First-principles data

When a Si atom (bonded to 4 O at 1.59 to 1.62 Å; 3.5 Å from the defect's centre; 1.7 Å into the amorphous SiO2 from the SiO2/Hf0.5Zr0.5O2 interface nearest the channel's lower face) at an O vacancy (charge +2; 0.9 Å into the amorphous Hf0.5Zr0.5O2 from the SiO2/Hf0.5Zr0.5O2 interface nearest the channel's lower face) in a stack of Si(001)/SiO₂/Hf₀.₅Zr₀.₅O₂ stack is calculated with HSE06 hybrid DFT (remark: one small model of the interface; includes a wider rearrangement of the stack; atoms move off their sites), the q_IAO(Si) in the ground state is 1.78 e.